MgInBi(010) in Pnma, 10.0 Å thick film
functional: WC
work function: 3.88 eV

Ni4ZnO5 in Immm, (001) surface, 21.9 Å film
functional: DFT (PBEsol)
remark: not the ground state; doubtful: the cells may be in different spin or electronic states, so their differences needn't come from the stated change
density of states within about 0.2 eV of the Fermi level: 0.544 states/eV per atom
spin polarisation near the Fermi level: -37.72 %
largest spin moment on one atom: 1.499 μB